Simulation summary

SevenNet-l3i5 (machine-learned potential) predicts that the (010) surface of Li3Zn2SbO6 (C2/m) (13.7 Å film) has an E_surf of 0.89 J/m².
PBE gives N replacing O (next to 3 Mg and 2 Zn) in MgZnO₂ (P6̄m2) (N doping level: 12.5%) a net spin magnetisation per cell of 0.926 Bohr magnetons and a maximum local spin moment of 0.465 Bohr magnetons.
HSE06 gives the (100) surface of Si3Ge2Sn (Imm2) (8.0 Å film, hydrogen-capped) a valence band maximum below the vacuum level of 4.81 eV.
PET-OMat-S (machine-learned potential) gives a CoNiGe₂Si₂(112̄0) slab (R3m) (d_slab = 5.8 Å) an E_surf of 1.18 J/m².